DFT results

We ran r2SCAN meta-GGA on Li$_3$Nb$_2$VCo$_3$Al$_3$ (Cc) and found that its Voigt–Reuss–Hill shear modulus is 89.45 GPa, its E$_{VRH}$ is 220.4 GPa, its ν (Hill average) is 0.232, its longitudinal wave velocity of the polycrystalline aggregate is 6.820 km s⁻¹, its transverse sound velocity v$_t$ of the polycrystalline aggregate is 4.028 km s⁻¹ and its elastic Debye temperature θ$_D$ is 566.0 K.
When the (100) surface of CsNaHgTe$_2$ (I-4m2) (11.9 Å film) is calculated with DFT-LDA, the VBM depth below vacuum is 4.4 eV.